Relaxed structures from a DFT study of interstitial O near the interface of amorphous SiO2 on amorphous InGaZnO4 (model 2)

They can include metastable forms and reference structures, such as a clean host or a free molecule. Learned potentials proposed many of the starting structures, and made any amorphous part.

A periodic cell (Ga40In40O301Si70Zn40), relaxed in HSE06:
491
Lattice="11 11 0 -11 11 0 0 0 26.7144" pbc="T T T"
In -2.715 16.634 0.03
In -2.607 5.726 0.06
O 3.558 9.047 0.135
O -7.472 9.097 0.126
In -0.027 9.051 0.071
O 6.973 12.411 0.137
In -0.027 20.036 0.091
Zn -2.24 12.071 0.239
Zn 9.02 12.154 0.216
O -4.235 12.384 0.214
O -3.661 3.888 0.505
Zn -0.289 3.518 0.622
O -3.836 14.874 0.56
O -4.266 6.86 0.73
O 6.714 6.862 0.735
Zn -0.384 14.624 0.744
O -4.187 9.425 0.903
O 6.814 9.434 0.905
Zn -5.246 11 0.937
Zn 5.89 11.106 0.927
O -1.261 10.561 1.002
O 9.734 10.557 0.994
Ga 2.57 10.525 1.096
Ga -8.506 10.55 1.13
Zn 2.672 7.565 1.213
Zn 2.683 18.602 1.237
O -1.243 7.846 1.326
O -1.221 18.877 1.387
Zn 2.33 2.585 1.74
O 3.97 6.258 1.712
O -1.554 13.374 1.719
O 3.984 17.297 1.717
O -1.476 2.401 1.774
O 1.459 9.193 1.789
O 4.249 11.027 1.795
Zn 2.332 13.596 1.753
O 1.447 20.181 1.824
O -6.843 11.023 1.857
O 0.984 4.093 2.035
O -1.947 16.309 2.037
O -1.928 5.337 2.076
O 1.652 11.871 2.118
O 0.982 15.088 2.086
O -9.406 11.884 2.173
Zn -0.282 6.556 2.346
In -2.49 9.239 2.277
In 8.497 9.248 2.283
Zn -0.279 17.548 2.346
Zn -0.443 11.787 2.377
Zn -0.459 0.754 2.457
In -3.083 3.435 2.597
In -5.246 6.665 2.593
In 5.734 6.658 2.595
In -3.12 14.408 2.613
O 1.505 6.854 2.929
O -7.512 14.347 3.01
O 3.543 14.382 2.951
O 1.503 17.846 2.954
In 2.853 5.277 3.208
In 2.87 16.293 3.208
O -4.413 13.035 3.443
O 6.613 13.037 3.394
O -3.526 7.649 3.455
O 7.467 7.64 3.453
Ga -6.471 10.272 3.527
Ga 4.568 10.281 3.479
O -2.099 10.824 3.545
O 8.929 10.83 3.549
O -4.234 5.081 3.642
Ga 1.641 8.608 3.622
O -4.243 16.077 3.647
O 3.535 8.78 3.717
Ga 1.62 19.598 3.655
In 0.085 3.632 3.835
Ga -2.497 5.991 3.815
O -7.489 8.765 3.755
O -4.672 10.197 3.783
O 6.364 10.204 3.775
Ga -2.506 16.977 3.79
In 0.102 14.647 3.906
Zn 4.809 13.422 4.016
Zn -6.212 13.413 4.054
Zn 1.912 11.824 4.24
O 0.161 12.651 4.183
O 0.146 1.665 4.266
Zn -9.103 11.849 4.295
O -1.844 4.07 4.389
O 4.443 6.281 4.422
O -0.922 6.724 4.413
Ga -3.654 11.663 4.442
Ga 7.358 11.682 4.433
O -1.854 15.05 4.378
O 4.451 17.279 4.427
O -0.922 17.676 4.406
O -7.161 11.638 4.548
O 3.858 11.645 4.498
O 0.924 10.025 4.6
O 0.909 21.021 4.632
O 1.538 4.677 5.093
Zn -4.127 8.689 5.122
Zn 6.882 8.688 5.122
Zn -0.91 11.134 5.117
O 1.563 15.676 5.108
Zn 10.079 11.113 5.165
Ga -5.267 16.162 5.335
Ga 5.743 16.157 5.328
Ga -7.294 7.726 5.473
Ga 3.711 7.737 5.458
O 1.784 7.804 5.536
O -6.444 14.688 5.611
O 4.568 14.676 5.59
O 1.774 18.794 5.563
O -2.381 12.348 5.654
O 8.613 12.35 5.661
O -5.982 9.02 5.987
O 5.022 9.03 5.97
In 0.248 6.369 6.111
O -4.365 6.731 6.139
O 6.629 6.735 6.145
O -2.713 9.574 6.115
O 8.306 9.57 6.112
In 0.238 17.373 6.128
Ga 2.761 3.658 6.154
Ga 2.783 14.646 6.155
O -4.837 11.969 6.272
O 6.159 11.975 6.257
O 2.346 12.841 6.269
O -8.665 12.853 6.293
In -1.984 3.252 6.397
O -3.952 4.232 6.407
In -2.005 14.251 6.397
O -3.961 15.235 6.412
Ga 1.092 9.507 6.452
In 4.299 11.087 6.521
Ga 1.09 20.504 6.481
In -6.688 11.069 6.551
O -0.002 11.002 6.894
O 10.995 10.995 6.936
O 3.942 6.71 7.039
O 3.946 17.697 7.048
O -1.453 5.324 7.089
O -1.46 16.322 7.093
Ga -3.264 5.801 7.322
O -8.31 9.897 7.288
O 2.69 9.906 7.267
Zn -3.142 11.392 7.293
Zn 7.847 11.395 7.298
Zn -4.852 13.701 7.282
Zn 6.157 13.703 7.279
Ga -3.272 16.803 7.329
Ga 0.876 1.519 7.421
O -0.15 3.033 7.404
O -0.133 8.353 7.438
Ga 0.88 12.517 7.4
O -0.14 14.039 7.36
Zn -5.451 7.747 7.504
Zn 5.542 7.76 7.497
O -0.139 19.343 7.453
Ga -1.956 8.845 7.578
Ga -1.961 19.845 7.59
O 2.8 4.15 7.912
O 2.813 15.137 7.91
O -2.959 13.286 8.14
O 8.042 13.285 8.139
O 1.042 6.121 8.169
O 1.041 17.107 8.179
O -2.79 7.401 8.342
Ga 2.948 5.986 8.375
Ga 2.946 16.974 8.38
O -2.794 18.4 8.351
Zn -0.074 4.552 8.61
O -6.598 11.625 8.613
O 4.399 11.633 8.597
Zn -0.082 15.538 8.602
O -2.629 10.123 8.792
O 8.361 10.126 8.793
Zn -7.685 13.535 8.889
Zn 3.318 13.523 8.889
O -5.608 14.085 9.013
O 5.4 14.084 9.012
O -3.829 5.273 9.064
O -5.585 8.747 9.067
O 5.414 8.757 9.061
O -9.361 12.482 9.096
O 1.628 12.486 9.081
O -3.827 16.266 9.072
Ga 0.639 7.836 9.224
In -7.46 9.709 9.191
In 3.538 9.718 9.173
Ga 0.638 18.829 9.239
O 2.548 7.755 9.549
O 2.546 18.747 9.557
Ga -2.401 2.707 9.816
O 4.155 5.781 9.817
Ga -2.315 6.201 9.821
Ga -2.407 13.709 9.819
O 4.15 16.772 9.822
Ga -2.314 17.197 9.828
Ga -5.363 15.67 9.924
Ga 5.64 15.67 9.919
O 0.483 9.585 10.045
Zn -1.183 10.585 10.036
Zn 9.812 10.583 10.037
O -1.521 4.404 10.134
O -1.517 15.399 10.132
O 0.477 20.579 10.056
O -1.05 1.517 10.195
O -0.702 7.096 10.231
O -1.053 12.52 10.19
O -0.702 18.089 10.242
In -3.972 8.987 10.294
In 7.018 8.978 10.304
In -5.719 12.368 10.414
In 5.288 12.367 10.403
Ga 0.679 1.997 10.547
Ga 0.677 12.997 10.541
O 1.039 3.793 10.908
O 3.701 13.642 10.861
O -7.299 13.65 10.865
O 1.039 14.79 10.911
Ga 3.674 7.081 11.148
O -7.538 10.558 11.072
O 3.462 10.561 11.058
O -3.653 13.17 11.106
O 7.352 13.164 11.105
O -3.152 7.156 11.176
O -3.151 18.149 11.184
Ga 3.669 18.074 11.153
O -4.913 10.654 11.291
O 6.082 10.655 11.293
O 8.7 9.746 11.532
O -2.293 9.751 11.532
Ga 2.738 3.9 11.697
In 1.55 10.106 11.745
Ga 2.74 14.893 11.695
O 5.923 15.762 11.744
In -9.455 10.104 11.752
O -5.081 15.763 11.75
Zn -0.431 4.679 11.917
O -5.738 7.867 11.894
O 5.271 7.875 11.885
Zn -0.429 15.679 11.922
O 0.911 1.095 12.12
O 0.912 12.096 12.114
In -1.366 7.958 12.244
O 2.987 5.673 12.257
O 2.678 8.257 12.282
O 2.984 16.666 12.258
In -1.37 18.959 12.253
O 2.671 19.252 12.288
In -3.388 11.412 12.438
In 7.609 11.408 12.443
Zn -4.089 14.401 12.683
Zn 6.917 14.401 12.675
O -0.248 6.319 12.831
In -4.334 6.434 12.768
In -6.637 9.637 12.761
In 4.368 9.648 12.751
O -0.254 17.317 12.841
In -4.336 17.434 12.776
Zn 1.439 7.046 13.186
Zn 1.435 18.041 13.193
O 0.287 9.062 13.298
O 0.283 20.062 13.308
O 2.615 3.416 13.469
O -4.813 12.832 13.49
O 6.194 12.838 13.494
O 2.617 14.409 13.467
O -0.661 3.448 13.611
O -2.922 4.724 13.555
O -0.665 14.456 13.625
O -2.929 15.726 13.566
O -2.857 7.581 13.827
O -8.575 10.474 13.804
O 2.428 10.474 13.798
O -2.861 18.586 13.838
In 0.96 2.111 13.896
O -2.048 11.694 13.865
O 8.943 11.651 13.881
In 0.955 13.113 13.893
O -5.422 10.474 14.17
O 5.584 10.481 14.165
In 3.461 5.09 14.281
In 3.467 16.084 14.278
O -5.719 6.211 14.421
O 5.27 6.225 14.421
Si 1.122 9.85 14.48
Si 1.122 20.847 14.489
Si -1.823 4.077 14.581
Si -1.831 15.081 14.595
Si -5.39 11.98 14.749
Si 5.614 11.986 14.751
O -10.846 11.054 15.013
O 0.153 11.062 14.994
O 2.162 6.506 15.083
O 2.171 17.5 15.081
Si 9.516 10.94 15.173
Si -1.485 10.963 15.151
O -6.836 12.537 15.231
O 4.165 12.535 15.229
O -2.026 9.471 15.346
O -2.677 2.997 15.438
Si -2.835 8.091 15.36
O 9 9.439 15.391
Si -2.851 19.084 15.375
O -2.693 14.008 15.456
O -6.97 8.224 15.619
O 4.014 8.235 15.623
O 1.647 2.449 15.741
O -1.13 4.991 15.75
Si -5.698 7.225 15.717
Si 5.288 7.241 15.717
O 1.646 13.443 15.739
O -4.395 8.132 15.817
O 6.582 8.163 15.805
O 1.423 8.911 15.752
O -1.139 15.991 15.768
O 1.436 19.904 15.755
O -4.403 12.12 16.039
O 6.597 12.132 16.045
Si 2.51 7.768 16.055
Si -7.827 13.409 16.137
Si 3.172 13.405 16.135
Si 2.524 18.761 16.051
O 3.878 3.984 16.162
O 3.876 14.98 16.158
O -2.126 7.208 16.489
O 9.174 11.748 16.518
O -1.819 11.759 16.506
Si -3.023 12.828 16.499
Si 7.984 12.832 16.495
O -2.21 18.165 16.515
O -5.908 6.211 16.959
O 5.084 6.224 16.959
Si -1.589 5.814 17.069
Si -1.601 16.802 17.094
Si 4.662 4.741 17.426
Si 4.657 15.732 17.427
O 2.537 7.508 17.631
O 2.553 18.497 17.626
O -7.809 12.942 17.669
O 3.196 12.945 17.669
O -5.056 14.9 17.828
O 5.929 14.883 17.843
O -2.752 5.048 17.885
O -3.056 13.372 18.016
O 7.968 13.405 18.003
O -2.706 16.002 17.96
O -0.435 17.195 18.142
O -0.435 6.15 18.15
O 0.773 0.775 18.406
O 0.796 11.754 18.39
Si -3.592 3.823 18.5
Si -3.598 14.792 18.527
O 3.664 4.814 18.662
O 3.654 15.817 18.659
Si -8.954 12.756 18.785
Si 2.051 12.753 18.783
Si 2.578 7.903 19.197
O -1.083 9.734 19.22
Si 2.595 18.901 19.189
O -1.114 20.775 19.249
O 1.429 3.169 19.261
O 1.423 14.162 19.259
O -7.995 9.439 19.435
O 2.995 9.436 19.457
Si -0.113 11.023 19.529
Si 10.878 11.046 19.557
Si -0.137 6.524 19.704
Si -0.131 17.545 19.701
O 1.138 7.503 19.781
O 1.155 18.509 19.779
O 3.658 7.033 20.002
O -8.082 12.058 19.96
O 2.926 12.061 19.96
O 3.677 18.036 19.998
O -3.619 3.884 20.105
O -3.674 14.812 20.132
Si 3.808 5.445 20.154
Si 3.808 16.445 20.151
O -1.049 1.13 20.345
O -1.076 12.102 20.273
O -1.305 7.405 20.417
O -1.285 18.431 20.43
O 0.133 5.124 20.49
Si -8.421 10.582 20.509
Si 2.579 10.592 20.523
O 0.127 16.133 20.468
Si -1.691 8.972 20.565
O -10.017 10.493 20.615
O 0.982 10.512 20.622
Si 1.267 14.988 20.643
Si -1.685 19.991 20.594
Si 1.274 3.979 20.652
O -5.741 16.239 20.751
O 5.254 16.214 20.751
O -3.282 9.041 20.922
O 2.658 4.739 21.029
O 7.727 9.05 20.959
O 2.648 15.754 21.02
Si -4.508 15.433 21.374
Si 6.516 15.44 21.355
Si -1.591 11.579 21.726
O 1.007 2.858 21.782
O -1.166 9.969 21.786
O 9.847 9.98 21.824
O -3.208 11.525 21.847
Si 9.421 11.59 21.786
O 0.999 13.887 21.784
O 7.804 11.533 21.9
O -7.783 10.433 21.955
O 3.224 10.46 21.969
O -3.645 5.472 22.233
Si -3.725 10.002 22.186
Si 7.281 10.007 22.222
O 5.944 14.209 22.224
O -3.615 16.464 22.199
O -5.315 9.879 22.292
O 5.69 9.893 22.309
O -5.13 14.265 22.291
O -0.936 12.518 22.84
O -0.945 1.526 22.93
Si -6.574 10.595 22.988
Si 4.433 10.611 23.006
Si 0.474 2.274 23.179
Si 0.447 13.277 23.165
O -6.15 12.106 23.335
O -1.384 4.971 23.401
O -2.175 7.387 23.357
O 4.866 12.118 23.373
O -1.382 15.969 23.417
O -2.177 18.379 23.37
Si -2.737 5.87 23.505
Si -2.74 16.858 23.493
Si -5.727 13.623 23.624
Si 5.367 13.627 23.591
O -3.124 9.717 23.673
O 7.874 9.709 23.709
O -9.623 12.223 24.035
O 1.413 12.235 23.98
O 0.494 3.501 24.213
O -7.09 14.35 24.177
O 4.055 14.431 24.154
O 0.485 14.481 24.224
O 0.919 6.038 24.26
O 0.923 16.996 24.319
Si -2.114 8.65 24.368
O -7.061 9.907 24.353
O 3.946 9.917 24.368
Si -2.115 19.632 24.391
Si -0.219 4.905 24.488
Si -0.234 15.875 24.52
O 6.523 13.772 24.727
O 3.213 7.373 24.776
O -0.675 9.123 24.843
O -4.613 13.772 24.796
O 3.193 18.373 24.797
O -3.452 5.625 24.9
O -3.504 16.6 24.861
O -0.684 20.135 24.863
Si 2.04 6.415 25.363
Si -6.998 8.664 25.366
Si 4.025 8.655 25.363
Si 2.055 17.385 25.402
O -5.427 8.285 25.474
O 5.6 8.289 25.455
Si 1.429 12.283 25.593
O -1.098 12.704 25.553
Si 1.18 1.288 25.657
Si 3.407 3.55 25.697
Si 3.569 14.584 25.684
O -2.837 8.169 25.769
O -2.824 19.133 25.791
O 2.727 4.997 25.879
O 2.798 15.981 25.898
O -0.757 4.919 26.037
O -0.81 15.909 26.055
O -0.244 1.853 26.167
O 1.639 10.827 26.212
O 2.566 13.353 26.194
O 2.326 2.403 26.253
O -9.486 10.841 26.28
O 0.106 12.98 26.323
Si 6.428 13.886 26.345
Si -4.745 13.856 26.411
Si -4.247 8.203 26.538
Si 6.758 8.208 26.547
O 1.307 7.186 26.572
O 4.858 14.273 26.643
O 1.319 18.145 26.619
O -6.327 14.22 26.682

A periodic cell (Ga40In40O301Si70Zn40, charge -1, net moment 1 μB), relaxed in HSE06:
491
Lattice="11 11 0 -11 11 0 0 0 26.7144" pbc="T T T"
In -2.679 5.706 0.043
O -7.566 9.007 0.046
In -2.768 16.524 0.013
In -0.03 9.042 0.109
O 3.561 9.06 0.125
Zn -1.757 12.052 0.063
O 6.996 12.382 0.112
In -0.001 20.035 0.088
Zn 9.099 12.236 0.199
O -3.701 3.86 0.48
Zn -0.153 3.62 0.625
Zn -0.285 14.52 0.634
O -3.909 14.772 0.589
O 6.692 6.797 0.721
O -4.298 6.875 0.747
O -5.855 12.965 0.722
Zn -5.076 11.191 0.785
O 6.805 9.384 0.873
Zn 5.902 11.069 0.886
O -4.192 9.435 0.99
O 9.82 10.621 0.959
Ga -8.409 10.488 1.054
O -1.141 10.531 1.074
Ga 2.573 10.563 1.103
Zn 2.646 7.591 1.197
Zn 2.671 18.55 1.212
O -1.202 7.813 1.395
O -1.204 18.917 1.398
Zn -7.671 13.181 1.526
O -1.396 2.457 1.736
O 3.937 6.271 1.685
O -1.499 13.369 1.693
Zn 2.362 13.615 1.732
O 3.988 17.278 1.734
O 1.5 9.229 1.808
O -6.712 10.78 1.784
O 4.27 11.046 1.779
O 1.45 20.209 1.786
O 0.986 15.1 2.036
O -1.978 16.304 2.009
O 0.812 4.515 2.092
O -2.05 5.328 2.054
O -9.141 11.967 2.052
O 1.677 11.902 2.159
Zn -0.25 0.821 2.286
Zn -0.203 6.416 2.287
In -2.463 9.217 2.303
In 8.504 9.273 2.26
Zn -0.297 17.536 2.325
Zn -0.424 11.779 2.459
In -3.054 3.435 2.574
In 5.699 6.643 2.59
In -5.242 6.66 2.616
In -3.089 14.367 2.595
O 1.498 17.858 2.921
O 1.55 6.93 2.959
O 3.528 14.384 2.99
In 2.781 5.241 3.105
O -7.534 14.309 3.053
In 2.871 16.303 3.228
O 7.448 7.638 3.426
O 6.636 13.047 3.382
O -3.522 7.639 3.486
Ga -6.393 10.224 3.488
Ga 4.578 10.305 3.466
O 8.927 10.838 3.514
O -4.366 13.017 3.475
Ga 1.662 8.651 3.624
O -2.058 10.814 3.565
O -4.252 16.062 3.635
Ga 1.642 19.612 3.615
O -4.244 5.077 3.674
O 3.559 8.806 3.742
In 0.104 3.633 3.799
Ga -2.49 5.995 3.793
O -7.473 8.754 3.776
O 6.37 10.211 3.761
In 0.1 14.653 3.847
Ga -2.533 16.976 3.755
O -4.619 10.164 3.867
Zn 4.837 13.436 4.018
O 0.233 1.645 4.1
Zn -8.99 11.886 4.138
Zn -6.149 13.437 4.103
O 0.166 12.672 4.228
Zn 1.935 11.861 4.268
O -1.83 4.038 4.375
O 4.435 6.263 4.404
O -0.901 6.674 4.403
Ga 7.396 11.679 4.395
O -1.85 15.03 4.355
O -0.935 17.649 4.375
O -7.085 11.626 4.493
Ga -3.618 11.638 4.462
O 3.887 11.662 4.51
O 4.444 17.277 4.451
O -10.046 10.046 4.58
O 0.951 10.05 4.629
Zn 10.156 11.172 5.046
O 1.546 4.663 5.094
Zn 6.877 8.684 5.095
O 1.555 15.681 5.095
Zn -4.112 8.665 5.164
Zn -0.889 11.115 5.154
Ga -5.263 16.171 5.325
Ga 5.75 16.157 5.337
Ga 3.72 7.719 5.439
Ga -7.3 7.736 5.478
O 1.756 18.801 5.545
O 1.799 7.818 5.574
O 8.657 12.346 5.627
O -6.412 14.684 5.647
O 4.577 14.674 5.61
O -2.364 12.326 5.685
O -5.986 9.018 6.021
O 5.035 9.015 5.98
Ga 2.775 3.654 6.136
In 0.276 6.354 6.084
O 6.638 6.731 6.139
O -2.69 9.568 6.137
O 8.276 9.561 6.113
Ga 2.783 14.652 6.144
In 0.235 17.375 6.1
O -4.376 6.732 6.175
O -4.835 11.976 6.301
O 6.187 11.978 6.254
O -8.626 12.841 6.267
O 2.342 12.851 6.27
In -1.981 3.255 6.375
O -3.941 4.234 6.42
In -1.993 14.244 6.379
O -3.939 15.236 6.405
Ga 1.092 20.518 6.433
Ga 1.119 9.502 6.472
In -6.695 11.077 6.521
In 4.342 11.064 6.516
O -0.001 0.011 6.867
O 0.014 10.991 6.93
O 3.959 6.694 7.035
O -1.444 5.322 7.098
O -1.448 16.326 7.081
O 3.921 17.709 7.058
Ga -3.255 5.801 7.331
O -8.321 9.911 7.274
O 2.711 9.926 7.284
Zn -3.149 11.393 7.313
Zn 7.886 11.384 7.251
Zn -4.85 13.716 7.279
Zn 6.169 13.696 7.276
Ga -3.263 16.8 7.321
Ga 0.901 1.512 7.383
O -0.131 3.026 7.364
Ga 0.886 12.519 7.405
O -0.15 14.03 7.383
O -0.135 19.357 7.437
Zn -5.47 7.742 7.523
Zn 5.55 7.755 7.493
O -0.116 8.355 7.464
Ga -1.934 8.845 7.597
Ga -1.957 19.842 7.57
O 2.807 4.135 7.902
O 2.802 15.136 7.907
O -2.953 13.293 8.146
O 8.059 13.276 8.126
O 1.055 6.115 8.167
O 1.035 17.117 8.177
O -2.784 18.399 8.348
Ga 2.957 5.968 8.363
O -2.771 7.401 8.359
Ga 2.934 16.968 8.382
Zn -0.077 4.547 8.57
O -6.602 11.625 8.608
O 4.421 11.633 8.599
Zn -0.091 15.55 8.584
O -2.628 10.122 8.81
O 8.379 10.124 8.785
Zn -7.678 13.523 8.876
Zn 3.328 13.521 8.878
O -5.597 14.085 9.021
O 5.409 14.087 9.009
O -3.823 5.274 9.077
O -5.593 8.737 9.093
O 5.422 8.741 9.07
O -9.364 12.478 9.075
O 1.638 12.489 9.089
O -3.824 16.273 9.071
Ga 0.65 7.828 9.227
In -7.466 9.713 9.172
In 3.554 9.719 9.179
Ga 0.636 18.836 9.221
O 2.558 7.758 9.556
O 2.544 18.752 9.565
Ga -2.395 2.707 9.803
O 4.147 5.767 9.823
Ga -2.3 6.198 9.824
Ga -2.398 13.715 9.818
O 4.144 16.766 9.825
Ga -2.312 17.205 9.828
Ga -5.357 15.673 9.924
Ga 5.641 15.673 9.917
Zn -1.173 10.588 10.04
Zn 9.825 10.588 10.024
O 0.489 20.588 10.041
O -1.509 4.399 10.126
O 0.481 9.577 10.065
O -1.513 15.409 10.137
O -1.046 1.519 10.194
O -0.683 7.084 10.247
O -1.05 12.522 10.212
O -0.701 18.105 10.243
In -3.962 8.989 10.291
In 7.047 8.994 10.276
In -5.714 12.363 10.403
In 5.301 12.371 10.398
Ga 0.687 1.998 10.529
Ga 0.686 12.996 10.547
O 1.049 3.786 10.918
O -7.303 13.634 10.86
O 3.71 13.645 10.857
O 1.041 14.786 10.933
Ga 3.665 7.079 11.146
O -7.535 10.552 11.065
O 3.467 10.557 11.068
O -3.644 13.176 11.111
O 7.362 13.165 11.102
Ga 3.666 18.081 11.147
O -3.143 7.156 11.178
O -3.152 18.159 11.187
O -4.905 10.657 11.298
O 6.091 10.652 11.287
O -2.286 9.752 11.541
O 8.712 9.755 11.526
Ga 2.751 3.895 11.693
In -9.452 10.102 11.745
Ga 2.749 14.893 11.694
O 5.922 15.76 11.746
In 1.554 10.101 11.753
O -5.076 15.765 11.754
Zn -0.421 4.682 11.905
O -5.741 7.862 11.899
O 5.256 7.863 11.903
Zn -0.431 15.679 11.926
O 0.908 1.093 12.107
O 0.922 12.093 12.123
In -1.36 7.957 12.243
O 2.983 5.669 12.261
O 2.67 8.252 12.289
O 2.981 16.669 12.258
In -1.371 18.962 12.252
O 2.671 19.255 12.297
In -3.368 11.425 12.427
In 7.616 11.408 12.435
In -6.631 9.641 12.749
Zn -4.088 14.402 12.687
Zn 6.923 14.401 12.67
O -0.255 6.311 12.846
In -4.334 6.435 12.761
In 4.372 9.642 12.754
O -0.259 17.317 12.847
In -4.341 17.442 12.777
Zn 1.434 7.041 13.188
Zn 1.437 18.032 13.181
O 0.286 9.057 13.313
O 0.271 20.071 13.295
O 2.633 3.407 13.468
O -4.802 12.827 13.498
O 6.195 12.84 13.491
O 2.63 14.406 13.468
O -0.657 3.446 13.613
O -2.922 4.72 13.562
O -0.665 14.455 13.641
O -2.932 15.723 13.584
O -2.863 7.585 13.822
O -8.594 10.491 13.802
O 2.432 10.463 13.811
O -2.866 18.59 13.848
In 0.969 2.107 13.88
O 8.908 11.624 13.913
O -2.039 11.705 13.868
In 0.962 13.118 13.896
O -5.443 10.471 14.181
O 5.584 10.483 14.171
In 3.458 5.089 14.283
In 3.475 16.082 14.274
O -5.717 6.211 14.42
O 5.269 6.216 14.437
Si 1.123 9.843 14.492
Si 1.106 20.851 14.481
Si -1.815 4.08 14.583
Si -1.834 15.074 14.61
Si -5.39 11.977 14.753
Si 5.616 11.989 14.75
O -10.865 11.047 15.024
O 0.158 11.058 15.004
O 2.155 6.497 15.091
O 2.168 17.488 15.076
Si 9.501 10.925 15.2
Si -1.481 10.967 15.151
O 4.165 12.534 15.231
O -6.83 12.55 15.238
O -2.034 9.478 15.339
Si -2.848 8.101 15.35
O 9.004 9.418 15.436
Si -2.863 19.072 15.39
O -2.658 2.999 15.452
O -2.698 14.006 15.478
O -6.981 8.223 15.611
O 4.005 8.227 15.637
O 1.64 2.446 15.73
O -1.127 5.006 15.747
Si -5.704 7.232 15.71
Si 5.279 7.235 15.729
O 1.652 13.446 15.745
O 1.423 19.894 15.736
O -4.408 8.149 15.806
O 6.567 8.165 15.812
O 1.418 8.904 15.768
O -1.143 15.979 15.79
O -4.402 12.106 16.045
O 6.591 12.151 16.05
Si 2.513 18.757 16.037
Si 2.501 7.757 16.066
Si -7.837 13.408 16.136
Si 3.178 13.405 16.141
O 3.86 3.987 16.177
O 3.889 14.977 16.16
O -2.15 7.215 16.483
O 9.157 11.74 16.543
O -1.816 11.756 16.511
Si -3.026 12.816 16.511
Si 7.982 12.84 16.508
O -2.257 18.129 16.532
O -5.907 6.22 16.956
O 5.071 6.222 16.977
Si -1.593 5.831 17.061
Si -1.612 16.785 17.116
Si 4.667 4.73 17.433
Si 4.651 15.745 17.429
O 2.531 7.486 17.642
O 2.534 18.499 17.613
O -7.836 12.928 17.665
O 3.201 12.939 17.676
O -5.034 14.894 17.788
O -2.745 5.056 17.885
O 5.92 14.909 17.881
O -3.063 13.344 18.036
O 7.954 13.42 18.015
O -2.682 15.97 18.013
O -0.442 6.198 18.137
O -0.443 17.209 18.149
O 0.728 0.794 18.404
O 0.791 11.768 18.416
Si -3.592 3.844 18.517
Si -3.607 14.766 18.544
O 3.615 15.845 18.634
O 3.707 4.765 18.7
Si 2.064 12.746 18.798
Si -8.993 12.769 18.773
O 1.397 3.197 19.217
Si 2.596 7.871 19.211
O -1.108 9.786 19.248
Si 2.578 18.921 19.17
O 1.447 14.16 19.273
O -1.152 20.788 19.256
O -8.019 9.464 19.395
O 3.016 9.404 19.472
Si -0.107 11.044 19.567
Si 10.841 11.057 19.557
Si -0.155 6.545 19.7
Si -0.135 17.553 19.707
O 1.158 7.473 19.805
O 1.147 18.522 19.775
O 3.693 6.998 19.996
O 2.935 12.032 19.967
O -8.133 12.078 19.963
O 3.663 18.064 19.983
O -3.599 3.927 20.123
O -3.745 14.773 20.144
Si 3.789 16.472 20.125
Si 3.791 5.408 20.189
O -1.071 1.136 20.368
O -1.307 7.444 20.414
O -1.018 12.134 20.362
O -1.283 18.44 20.444
O 0.056 5.123 20.461
Si -8.454 10.588 20.489
Si 2.59 10.561 20.533
O 0.13 16.136 20.466
Si 1.209 3.99 20.615
Si -1.698 9.005 20.589
O -10.047 10.48 20.591
O 0.994 10.478 20.624
Si 1.274 14.996 20.647
Si -1.69 19.999 20.611
O 5.249 16.236 20.677
O -3.288 9.088 20.934
O -5.823 16.127 20.898
O 2.572 4.769 21.013
O 7.724 9.051 20.975
O 2.65 15.775 21.018
Si -4.495 4.51 21.343
Si -4.511 15.385 21.437
O 0.944 2.854 21.722
O -1.151 9.971 21.824
O 9.844 9.986 21.843
Si -1.552 11.585 21.8
Si 9.423 11.599 21.82
O 1.012 13.886 21.785
O -7.824 10.403 21.929
O 7.806 11.534 21.939
O -3.169 11.561 21.896
O 3.216 10.419 21.988
O -3.721 5.605 22.206
O -5.334 9.99 22.24
Si -3.741 10.049 22.197
Si 7.28 10.005 22.24
O 5.935 14.304 22.237
O -3.596 16.48 22.152
O 5.688 9.896 22.3
O -4.967 14.227 22.456
O -0.942 1.541 22.961
Si -6.623 10.623 22.963
Si 4.444 10.639 22.993
O -0.891 12.493 22.95
Si 0.459 2.348 23.168
O 4.863 12.166 23.247
Si 0.512 13.273 23.182
O -6.31 12.159 23.306
O -1.534 4.939 23.394
O -2.167 7.406 23.422
O -1.373 15.952 23.381
O -2.176 18.357 23.376
Si -2.825 5.922 23.514
Si -2.737 16.834 23.471
Si 5.344 13.658 23.57
O -3.187 9.704 23.677
O 7.859 9.682 23.725
Si -5.806 13.63 23.688
O 1.477 12.255 24.006
O -9.582 12.355 24.016
O -7.151 14.507 24.023
O 0.486 3.65 24.11
O 0.634 6.294 24.154
O 4.015 14.413 24.157
O 0.491 14.484 24.227
O -7.059 9.876 24.307
O 0.925 16.992 24.287
Si -0.321 4.997 24.436
Si -2.151 8.692 24.413
O 4.04 10.017 24.414
Si -2.132 19.603 24.407
Si -0.234 15.88 24.499
O 3.057 7.558 24.646
O 6.492 13.751 24.715
O 3.221 18.331 24.729
O -3.51 16.516 24.823
O -3.568 5.671 24.892
O -0.747 9.262 24.887
O -0.706 20.117 24.88
O -4.888 13.623 25.033
Si 1.829 6.642 25.192
Si -6.994 8.632 25.318
Si 3.999 8.7 25.343
O 5.54 8.193 25.447
Si 2.067 17.38 25.364
Si 3.287 3.871 25.498
O -5.419 8.324 25.502
O 2.371 5.164 25.596
Si 1.326 12.304 25.635
Si 1.318 1.416 25.65
Si 3.531 14.566 25.69
O -2.848 8.189 25.818
O -2.861 19.069 25.777
O 2.806 15.989 25.89
O -0.806 4.968 26.001
O -0.829 15.878 26.025
O -0.105 1.976 26.185
O 2.482 2.56 26.155
O 1.645 10.854 26.233
O -9.35 10.954 26.222
O -0.083 12.862 26.185
O 2.465 13.41 26.23
O -3.538 11.633 26.309
Si 6.402 13.842 26.334
O -6.436 15.193 26.431
O 1.242 7.331 26.518
Si 6.719 8.141 26.531
Si -4.259 8.245 26.595
Si -5.199 14.143 26.554
O 4.821 14.199 26.634
O 1.314 18.137 26.573
